Within r2SCAN, Rb2LiScF6 (space group Fm-3m, cubic) (remark: without LO-TO splitting) is found to have a highest-frequency Γ mode without LO–TO splitting of 497 cm⁻¹. NaLiZnBr4 (space group Pc, monoclinic) was studied in r²SCAN+rVV10 (remark: without LO-TO splitting), where its highest-frequency Γ mode without LO–TO splitting equals 342 cm⁻¹.